DFT results

We ran HISS on a nearest-neighbor S_O–Va_O pair in monoclinic Ga₂O₃ (on the O site with 3 Ga neighbours at a mean 1.91 Å and the O site with 3 Ga neighbours at a mean 1.87 Å, net spin 1 μB at charge +1 and 0 μB at charge 0, in a metastable form at charge +1) (remark: one charge is never the lowest (negative U); such values missed their lab check) and found that its Franck–Condon relaxation energy in charge state +1 after a vertical transition from charge state 0 is 1.24 eV, its Huang–Rhys factor on the q = +1 potential energy surface, starting from the q = 0 structure is 45, its 1D effective phonon energy ħΩ, charge +1, +1/0 CCD is 23 meV, its Franck–Condon relaxation energy in charge state 0 after a vertical transition from charge state +1 is 1.44 eV, its Huang–Rhys factor on the q = 0 potential energy surface, starting from the q = +1 structure is 42 and its 1D effective phonon energy ħΩ, charge 0, +1/0 CCD is 30 meV.
We ran HISS on a nearest-neighbor Oᵢ–Oᵢ pair in beta-Si₃N₄ (P6₃/m, no. 176) (net spin 0 μB at charge 0 and 1 μB at charge -1, in a metastable form at charge 0) (remark: such values missed their lab check) and found that its Franck–Condon relaxation energy in charge state 0 after a vertical transition from charge state -1 is 1.35 eV, its Huang–Rhys factor on the q = 0 potential energy surface, starting from the q = -1 structure is 25, its 1D effective phonon energy ħΩ, charge 0, 0/-1 CCD is 49 meV, its Franck–Condon relaxation energy in charge state -1 after a vertical transition from charge state 0 is 1.25 eV, its Huang–Rhys factor on the q = -1 potential energy surface, starting from the q = 0 structure is 23 and its 1D effective phonon energy ħΩ, charge -1, 0/-1 CCD is 49 meV.
We ran DD-r²SCAN on Co on La's site in hexagonal La2O3 (P-3m1) (net spin 6 μB at charge +2 and 5 μB at charge +1) (remark: the same atoms are lower as another defect; the spin is unsure; such values missed their lab check) and found that its Franck–Condon relaxation energy in charge state +2 after a vertical transition from charge state +1 is 1.08 eV, its Huang–Rhys factor on the q = +2 potential energy surface, starting from the q = +1 structure is 40, its 1D effective phonon energy ħΩ, charge +2, +2/+1 CCD is 22 meV, its Franck–Condon relaxation energy in charge state +1 after a vertical transition from charge state +2 is 1.20 eV, its Huang–Rhys factor on the q = +1 potential energy surface, starting from the q = +2 structure is 41 and its 1D effective phonon energy ħΩ, charge +1, +2/+1 CCD is 25 meV.
We ran DFT-r2SCAN on a Cu_Y center in C-type Y₂O₃ (on the Y site with 6 O neighbours at a mean 2.28 Å, net spin 1 μB at charge +1 and 2 μB at charge 0, in a metastable form at charge 0) (remark: a lower electronic state was found; from an extrapolated curve; such values missed their lab check) and found that its Franck–Condon relaxation energy in charge state +1 after a vertical transition from charge state 0 is 0.94 eV.
When a nearest-neighbor B_Ga–Va_As pair in ZB GaAs (net spin 0 μB at charge +1 and 1 μB at charge 0, in a metastable form at charge 0) is calculated with DD-r²SCAN (remark: such values missed their lab check), the Franck–Condon relaxation energy in charge state +1 after a vertical transition from charge state 0 is 0.19 eV, the Huang–Rhys factor on the q = +1 potential energy surface, starting from the q = 0 structure is 7.7, the 1D effective phonon energy ħΩ, charge +1, +1/0 CCD is 25 meV, the Franck–Condon relaxation energy in charge state 0 after a vertical transition from charge state +1 is 0.14 eV, the Huang–Rhys factor on the q = 0 potential energy surface, starting from the q = +1 structure is 6.1 and the 1D effective phonon energy ħΩ, charge 0, +1/0 CCD is 22 meV.
When the complex formed by a vanadium atom occupying a silicon lattice site and a hydrogen interstitial defect in 4H-SiC (on the quasi-cubic site of Si, net spin 1 μB at charge +1 and 2 μB at charge 0) is calculated with HISS (remark: such values missed their lab check), the Franck–Condon relaxation energy in charge state +1 after a vertical transition from charge state 0 is 0.56 eV, the Huang–Rhys factor on the q = +1 potential energy surface, starting from the q = 0 structure is 14, the 1D effective phonon energy ħΩ, charge +1, +1/0 CCD is 36 meV, the Franck–Condon relaxation energy in charge state 0 after a vertical transition from charge state +1 is 0.59 eV, the Huang–Rhys factor on the q = 0 potential energy surface, starting from the q = +1 structure is 16 and the 1D effective phonon energy ħΩ, charge 0, +1/0 CCD is 32 meV.
We ran HISS on a nearest-neighbor C_Si–Clᵢ pair in c-Si (net spin 1 μB at charge 0 and 0 μB at charge -1, in a metastable form at charge -1) (remark: one charge would lose its carrier to a band; such values missed their lab check) and found that its Franck–Condon relaxation energy in charge state 0 after a vertical transition from charge state -1 is 0.18 eV, its Huang–Rhys factor on the q = 0 potential energy surface, starting from the q = -1 structure is 6.1, its 1D effective phonon energy ħΩ, charge 0, 0/-1 CCD is 29 meV, its Franck–Condon relaxation energy in charge state -1 after a vertical transition from charge state 0 is 0.09 eV, its Huang–Rhys factor on the q = -1 potential energy surface, starting from the q = 0 structure is 3.4 and its 1D effective phonon energy ħΩ, charge -1, 0/-1 CCD is 28 meV.
When Zr on Si's site next to a vacancy of O in α-quartz SiO2 (P3221) (net spin 0 μB at charge +2 and 1 μB at charge +1, in a metastable form at charge +2) is calculated with HISS (remark: one charge is never the lowest (negative U); such values missed their lab check), the Franck–Condon relaxation energy in charge state +2 after a vertical transition from charge state +1 is 3.91 eV and the Franck–Condon relaxation energy in charge state +1 after a vertical transition from charge state +2 is 1.50 eV.
We ran HISS on W on Hf's site next to interstitial H in monoclinic HfO2 (P21/c) (net spin 1 μB at charge 0 and 2 μB at charge -1) (remark: such values missed their lab check) and found that its Franck–Condon relaxation energy in charge state 0 after a vertical transition from charge state -1 is 1.45 eV, its Huang–Rhys factor on the q = 0 potential energy surface, starting from the q = -1 structure is 37, its 1D effective phonon energy ħΩ, charge 0, 0/-1 CCD is 35 meV, its Franck–Condon relaxation energy in charge state -1 after a vertical transition from charge state 0 is 1.35 eV, its Huang–Rhys factor on the q = -1 potential energy surface, starting from the q = 0 structure is 42 and its 1D effective phonon energy ħΩ, charge -1, 0/-1 CCD is 28 meV.
We ran DFT-r2SCAN on a Zn_Ge center in rutile GeO₂ (P4₂/mnm, no. 136) (net spin 1 μB at charge -1 and 0 μB at charge -2) (remark: such values missed their lab check) and found that its Franck–Condon relaxation energy in charge state -1 after a vertical transition from charge state -2 is 0.53 eV, its Huang–Rhys factor on the q = -1 potential energy surface, starting from the q = -2 structure is 7.3, its 1D effective phonon energy ħΩ, charge -1, -1/-2 CCD is 57 meV, its Franck–Condon relaxation energy in charge state -2 after a vertical transition from charge state -1 is 0.65 eV, its Huang–Rhys factor on the q = -2 potential energy surface, starting from the q = -1 structure is 8.9 and its 1D effective phonon energy ħΩ, charge -2, -1/-2 CCD is 62 meV.
We ran DFT-r2SCAN on a nearest-neighbor Mg_Al–Va_O pair in α-Al₂O₃ (net spin 1 μB at charge 0 and 0 μB at charge -1) (remark: such values missed their lab check) and found that its Franck–Condon relaxation energy in charge state 0 after a vertical transition from charge state -1 is 1.60 eV, its Huang–Rhys factor on the q = 0 potential energy surface, starting from the q = -1 structure is 24, its 1D effective phonon energy ħΩ, charge 0, 0/-1 CCD is 58 meV, its Franck–Condon relaxation energy in charge state -1 after a vertical transition from charge state 0 is 1.55 eV, its Huang–Rhys factor on the q = -1 potential energy surface, starting from the q = 0 structure is 23 and its 1D effective phonon energy ħΩ, charge -1, 0/-1 CCD is 59 meV.
When a nearest-neighbor Va_Ga–Fᵢ pair in α-GaN (net spin 0 μB at charge -2 and 1 μB at charge -3) is calculated with HISS (remark: a lower electronic state was found; one charge is never the lowest (negative U); from an extrapolated curve; such values missed their lab check), the Franck–Condon relaxation energy in charge state -3 after a vertical transition from charge state -2 is 4.69 eV.
When a Cr_Sn center in rutile SnO₂ (net spin 1 μB at charge +1 and 2 μB at charge 0) is calculated with DD-r²SCAN (remark: the spin is unsure; such values missed their lab check), the Franck–Condon relaxation energy in charge state +1 after a vertical transition from charge state 0 is 0.73 eV, the Huang–Rhys factor on the q = +1 potential energy surface, starting from the q = 0 structure is 16, the 1D effective phonon energy ħΩ, charge +1, +1/0 CCD is 35 meV, the Franck–Condon relaxation energy in charge state 0 after a vertical transition from charge state +1 is 0.90 eV, the Huang–Rhys factor on the q = 0 potential energy surface, starting from the q = +1 structure is 20 and the 1D effective phonon energy ħΩ, charge 0, +1/0 CCD is 38 meV.
We ran HISS on a Hᵢ center in zinc blende GaP (F4̄3m, no. 216) (net spin 0 μB at charge +1 and 1 μB at charge 0, in a metastable form at charge 0) (remark: one charge is never the lowest (negative U); such values missed their lab check) and found that its Franck–Condon relaxation energy in charge state +1 after a vertical transition from charge state 0 is 0.44 eV, its Huang–Rhys factor on the q = +1 potential energy surface, starting from the q = 0 structure is 15, its 1D effective phonon energy ħΩ, charge +1, +1/0 CCD is 28 meV, its Franck–Condon relaxation energy in charge state 0 after a vertical transition from charge state +1 is 0.20 eV, its Huang–Rhys factor on the q = 0 potential energy surface, starting from the q = +1 structure is 9.1 and its 1D effective phonon energy ħΩ, charge 0, +1/0 CCD is 21 meV.
When a nearest-neighbor C_N–Va_Al pair in wurtzite AlN (P6₃mc, no. 186) (net spin 1 μB at charge -1 and 0 μB at charge -2) is calculated with HISS (remark: one charge is never the lowest (negative U); such values missed their lab check), the Franck–Condon relaxation energy in charge state -1 after a vertical transition from charge state -2 is 0.82 eV, the Huang–Rhys factor on the q = -1 potential energy surface, starting from the q = -2 structure is 12, the 1D effective phonon energy ħΩ, charge -1, -1/-2 CCD is 59 meV, the Franck–Condon relaxation energy in charge state -2 after a vertical transition from charge state -1 is 0.85 eV, the Huang–Rhys factor on the q = -2 potential energy surface, starting from the q = -1 structure is 12 and the 1D effective phonon energy ħΩ, charge -2, -1/-2 CCD is 63 meV.
When a nearest-neighbor Al_Ge–N_Ge pair in diamond-cubic Ge (Fd3̄m, no. 227) (net spin 0 μB at charge 0 and 1 μB at charge -1) is calculated with DFT-HSE06 (remark: one charge is never the lowest (negative U); such values missed their lab check), the Franck–Condon relaxation energy in charge state 0 after a vertical transition from charge state -1 is 0.56 eV, the Huang–Rhys factor on the q = 0 potential energy surface, starting from the q = -1 structure is 24, the 1D effective phonon energy ħΩ, charge 0, 0/-1 CCD is 24 meV and the 1D effective phonon energy ħΩ, charge -1, 0/-1 CCD is 11 meV.
When an Ir_Zn center in wurtzite ZnO (P6₃mc, no. 186) (net spin 2 μB at charge +1 and 3 μB at charge 0) is calculated with DD-r²SCAN (remark: a lower electronic state was found; such values missed their lab check), the Franck–Condon relaxation energy in charge state +1 after a vertical transition from charge state 0 is 1.52 eV.
We ran DD-r²SCAN on a Pt_C center in cubic diamond (C) (net spin 2 μB at charge 0 and 3 μB at charge -1, in a metastable form at charge 0) (remark: such values missed their lab check) and found that its Franck–Condon relaxation energy in charge state 0 after a vertical transition from charge state -1 is 0.21 eV, its Huang–Rhys factor on the q = 0 potential energy surface, starting from the q = -1 structure is 5.7, its 1D effective phonon energy ħΩ, charge 0, 0/-1 CCD is 38 meV, its Franck–Condon relaxation energy in charge state -1 after a vertical transition from charge state 0 is 0.20 eV, its Huang–Rhys factor on the q = -1 potential energy surface, starting from the q = 0 structure is 5.5 and its 1D effective phonon energy ħΩ, charge -1, 0/-1 CCD is 36 meV.
When a Nᵢ center in HfZrO₄ (hafnium zirconium oxide) (Pc, no. 7) (net spin 0 μB at charge -1 and 1 μB at charge -2) is calculated with DFT-HSE06 (remark: one charge is never the lowest (negative U); from an extrapolated curve; such values missed their lab check), the Franck–Condon relaxation energy in charge state -2 after a vertical transition from charge state -1 is 3.18 eV and the Huang–Rhys factor on the q = -2 potential energy surface, starting from the q = -1 structure is 69.
When Si on Ga's site next to a vacancy of Ga in InGaZnO4 (P2/m) (with its cations ordered, net spin 1 μB at charge -1 and 0 μB at charge -2, in a metastable form at charge -1) is calculated with DD-r²SCAN (remark: one charge is never the lowest (negative U); such values missed their lab check), the Franck–Condon relaxation energy in charge state -1 after a vertical transition from charge state -2 is 1.02 eV, the Huang–Rhys factor on the q = -1 potential energy surface, starting from the q = -2 structure is 37, the 1D effective phonon energy ħΩ, charge -1, -1/-2 CCD is 23 meV, the Franck–Condon relaxation energy in charge state -2 after a vertical transition from charge state -1 is 1.32 eV, the Huang–Rhys factor on the q = -2 potential energy surface, starting from the q = -1 structure is 41 and the 1D effective phonon energy ħΩ, charge -2, -1/-2 CCD is 28 meV.
When a nearest-neighbor Fᵢ–Hᵢ pair in cubic In₂O₃ (net spin 1 μB at charge +1 and 0 μB at charge 0) is calculated with DD-r²SCAN (remark: from an extrapolated curve; such values missed their lab check), the Franck–Condon relaxation energy in charge state +1 after a vertical transition from charge state 0 is 0.83 eV and the Huang–Rhys factor on the q = +1 potential energy surface, starting from the q = 0 structure is 29.
We ran DD-r²SCAN on a vacancy of O in rutile TiO2 (P42/mnm) (net spin 1 μB at charge +1 and 2 μB at charge 0) (remark: depends on the cell's size; such values missed their lab check) and found that its Franck–Condon relaxation energy in charge state +1 after a vertical transition from charge state 0 is 0.83 eV, its Huang–Rhys factor on the q = +1 potential energy surface, starting from the q = 0 structure is 18, its 1D effective phonon energy ħΩ, charge +1, +1/0 CCD is 38 meV and its 1D effective phonon energy ħΩ, charge 0, +1/0 CCD is 32 meV.
When Se on Zn's site in zinc-blende ZnSe (F-43m) (net spin 1 μB at charge +1 and 0 μB at charge 0) is calculated with DD-r²SCAN (remark: such values missed their lab check), the Franck–Condon relaxation energy in charge state +1 after a vertical transition from charge state 0 is 0.37 eV, the Huang–Rhys factor on the q = +1 potential energy surface, starting from the q = 0 structure is 24, the 1D effective phonon energy ħΩ, charge +1, +1/0 CCD is 14 meV, the Franck–Condon relaxation energy in charge state 0 after a vertical transition from charge state +1 is 0.56 eV, the Huang–Rhys factor on the q = 0 potential energy surface, starting from the q = +1 structure is 35 and the 1D effective phonon energy ħΩ, charge 0, +1/0 CCD is 15 meV.
We ran DD-r²SCAN on a Va_W center in 2H-WSe₂ (net spin 2 μB at charge 0 and 3 μB at charge -1, in a metastable form at charge 0) (remark: the spin is unsure; such values missed their lab check) and found that its Franck–Condon relaxation energy in charge state 0 after a vertical transition from charge state -1 is 0.09 eV, its Huang–Rhys factor on the q = 0 potential energy surface, starting from the q = -1 structure is 9.8, its 1D effective phonon energy ħΩ, charge 0, 0/-1 CCD is 9 meV, its Franck–Condon relaxation energy in charge state -1 after a vertical transition from charge state 0 is 0.08 eV, its Huang–Rhys factor on the q = -1 potential energy surface, starting from the q = 0 structure is 8.3 and its 1D effective phonon energy ħΩ, charge -1, 0/-1 CCD is 9 meV.